{"formula": "tetragonal Pd₂InGa", "sg": "P4/mmm", "xc": "PBEsol", "heat of formation [eV per atom]": -0.6}
{"formula": "rhombohedral Ag₃Cu₂", "sg": "R-3m", "xc": "HSE06", "remark": "doubtful: it includes the strain energy of another functional's geometry", "heat of formation [eV per atom]": 0.1}
{"formula": "tetragonal GaS", "sg": "I4/mcm", "xc": "MACE-MPA-0 (machine-learned potential)", "heat of formation [eV per atom]": -0.5, "expt.": "GaS (P63/mmc): formation enthalpy -1.085 eV/atom (298 K)"}
{"formula": "CaRhSb2", "sg": "P4/nmm", "xc": "HSE06", "remark": "doubtful: it includes the strain energy of another functional's geometry", "heat of formation [eV per atom]": -0.8}
{"formula": "tetragonal TaCuZn₂", "sg": "P4mm", "xc": "HSE06", "remark": "doubtful: it includes the strain energy of another functional's geometry", "heat of formation [eV per atom]": 0.0}
{"formula": "monoclinic MgPbBr₄", "sg": "P2/m", "xc": "LDA", "remark": "doubtful: it includes the strain energy of another functional's geometry", "heat of formation [eV per atom]": -1.4}
{"formula": "orthorhombic Cs₂AuP", "sg": "Cmcm", "xc": "r2SCAN+D3(BJ)", "remark": "doubtful: it includes the strain energy of another functional's geometry", "heat of formation [eV per atom]": -0.6}
{"formula": "orthorhombic In₂AlNP₂", "sg": "Imm2", "xc": "MACE-MPA-0 (machine-learned potential)", "heat of formation [eV per atom]": -0.3}
{"formula": "orthorhombic Hf₂Zr₄FeSn₂", "sg": "Amm2", "xc": "r2SCAN+rVV10", "heat of formation [eV per atom]": -0.4}
{"formula": "NbV3B4", "sg": "Cm", "xc": "AM05", "remark": "doubtful: it includes the strain energy of another functional's geometry", "heat of formation [eV per atom]": -0.9}
{"formula": "Cs3Rb2AuBi2", "sg": "R-3m", "xc": "PET-OMAD-S (machine-learned potential)", "heat of formation [eV per atom]": -0.4}
{"formula": "Sn2SbTe3Se", "sg": "C2", "xc": "PBEsol", "heat of formation [eV per atom]": -0.2}
{"formula": "hexagonal WPt₃", "sg": "P6₃/mmc", "xc": "r2SCAN", "heat of formation [eV per atom]": -0.2}
{"formula": "tetragonal YCu₄P₂", "sg": "P4₂/mnm", "xc": "OFR2", "remark": "doubtful: it includes the strain energy of another functional's geometry", "heat of formation [eV per atom]": -0.6}
{"formula": "orthorhombic BaSrNi₂Zn₂Ge₄", "sg": "C222", "xc": "SevenNet-0 (machine-learned potential)", "heat of formation [eV per atom]": -0.4}
{"formula": "gamma-WO₃", "xc": "vdW-DF2", "remark": "doubtful: it includes the strain energy of another functional's geometry", "heat of formation [eV per atom]": -2.5, "expt.": "formation enthalpy -200.84 kcal/mol (298 K)"}
{"formula": "MgPbSSe", "sg": "P-6m2", "xc": "PET-OMat-S (machine-learned potential)", "heat of formation [eV per atom]": -0.9}
{"formula": "HfZrTi2As2", "sg": "Cmcm", "xc": "LDA", "remark": "doubtful: it includes the strain energy of another functional's geometry", "heat of formation [eV per atom]": -1.0}
{"formula": "monoclinic Y₈IrZn₂", "sg": "C2/m", "xc": "r2SCAN", "heat of formation [eV per atom]": -0.3}
{"formula": "InAl4P3Sb2", "sg": "R3m", "xc": "r2SCAN", "heat of formation [eV per atom]": -0.4}
{"formula": "Ba2SiS4", "sg": "Ama2", "xc": "PBEsol", "heat of formation [eV per atom]": -1.6}
{"formula": "tetragonal Cs₃Ag₂Cl₃IBr", "sg": "I-4m2", "xc": "PET-OMat-S (machine-learned potential)", "heat of formation [eV per atom]": -1.4}
{"formula": "triclinic Sn₂SSe₃", "sg": "P-1", "case": "sheet, layer number N = 1", "xc": "r2SCAN+D3(BJ)", "heat of formation [eV per atom]": -0.4}
{"formula": "tetragonal CaCo₄Sn₆", "sg": "I-42m", "xc": "PBEsol", "heat of formation [eV per atom]": -0.3}
{"formula": "CsRbSn2Bi2", "sg": "Cm", "xc": "SCAN+rVV10", "remark": "doubtful: it includes the strain energy of another functional's geometry", "heat of formation [eV per atom]": -0.3}
{"formula": "tetragonal Y₂Sb", "sg": "I4/mmm", "xc": "r2SCAN+D3(BJ)-ATM+SOC", "remark": "doubtful: it includes the strain energy of another functional's geometry", "heat of formation [eV per atom]": -1.0}
{"formula": "orthorhombic CuC₄N₃", "sg": "Ima2", "xc": "SevenNet-0+D3(BJ) (machine-learned potential)", "remark": "doubtful: it relaxed to a cell whose proportions differ from the given one's by over 8%", "heat of formation [eV per atom]": 0.4}
{"formula": "triclinic Ba₄Si₂Te₅S₃", "sg": "P1", "xc": "HSE06", "remark": "doubtful: it includes the strain energy of another functional's geometry", "heat of formation [eV per atom]": -1.4}
{"formula": "monoclinic NbVS₅", "sg": "P2₁/m", "xc": "r2SCAN+D3(BJ)-ATM", "heat of formation [eV per atom]": -1.1}
{"formula": "orthorhombic Nb₄Mo₂Si₃Ge", "sg": "Amm2", "xc": "vdW-DF2", "heat of formation [eV per atom]": -0.2}
{"formula": "cubic LiScIrSb", "sg": "F-43m", "xc": "r2SCAN", "heat of formation [eV per atom]": -0.9}
{"formula": "hexagonal Ca₃AgGa₃Sn₂", "sg": "P-62m", "xc": "MACE-MPA-0 (machine-learned potential)", "heat of formation [eV per atom]": -0.5}